α-cristobalite SiO2(101) with 4.9 single silanols per nm², band of the Si-O stretch of OH bonded to Si (the higher in wavenumber of 2 such; one mode per cell) at the reacting site after the step O-Ru(C5H5)(CO)2* + H2O → O-Ru(OH)(CO)2* + CpH (earlier: RuCpEt(CO)2 binds at O-H and loses Et as C2H6), 1.6 nm² cell by rev-vdW-DF2 (remark: such values missed their lab check in r2SCAN+rVV10; the product may have lower forms) => harmonic frequency 943 cm^-1
bare m-HfO2(001) surface, O atom (in C5HF6O2; bonded to C, and to 2 Hf of the surface) of reacted hexafluoroacetylacetone (enol) (split into C5HF6O2 (on Hf and O) and H (on O)), adsorbed at an areal density of 0.95/nm² by HSE06 ΔSCF on r2SCAN+rVV10 geometries (remark: not checked against measurements; the surface is metastable, as it has a lower form; other products may be lower) => core-level O 1s binding-energy shift relative to O bonded to C in gaseous Hhfac -1.63 eV